InBi₅ (Cmmm, No. 65); r2SCAN+rVV10; crystallographic density Dx: 10.4 g/cm³